Crystal	System	Functional	Remark	E_bind (Fermi level at the host's own trapped hole's level, positive means attraction) [eV]
ferroelectric orthorhombic HfO2	Sc dopant on a Hf site adjacent to the H interstitial	HSE06	the host may rearrange around Sc_Hf(+1)	0.06